Crystal, Case, Functional, Remark, aa component of the electronic dielectric tensor, ion-clamped dielectric constant along b, ε^∞_cc
"(Nb, N) co-substituted perovskite SrTiO3 (1 Nb on Ti sites and 1 N on O sites per 4 formula units)", "lowest-energy configuration found, zero stress, space group P1, pseudocubic axes with a ≤ b ≤ c", DFT (PBEsol), the same calculation in PBEsol on the r2SCAN+rVV10 structure missed its lab check, 6.22, 6.22, 6.39